Computed values

When Cd₄HgTe₂Se₃ [#8] is calculated with DFT (PBE) (remark: doubtful: it includes the strain energy of another functional's geometry), the energy relative to the composition-weighted average of Cd₄HgTe₅ and Cd₄HgSe₅ in their Imm2 forms is 12.68 meV per atom.